KBa2IrO6 (space group P21/c) was studied in r²SCAN+rVV10, where its largest site-resolved magnetic moment equals 0.74 μ_B, its saturation magnetization equals 0.00 T and its energy of the lowest non-ferromagnetic order relative to the ferromagnetic state equals -9 meV per magnetic atom.